Calculated properties

| crystal | space group | method | volume [Å³/atom] |
|---|---|---|---|
| Cd4SnTe5 | R-3m | LDA | 27 |